Computed values

A surface Hf atom (bonded to 6 O, and to O of the adsorbate; 0.9 Å below the adsorbate-free surface's top heavy atom; one of 2 alike) beside intact adsorbed CoCp(CO)2 on bare monoclinic HfO2(-111) (coverage 0.76 per nm²) was studied in r²SCAN ΔSCF on r²SCAN+rVV10 geometries (remark: its lab check passed, but had no case like this; less sure for a transition metal in a compound), where its initial-state part of BE(Hf 4f7/2) − BE(substrate Hf 4f7/2) equals 0.01 eV.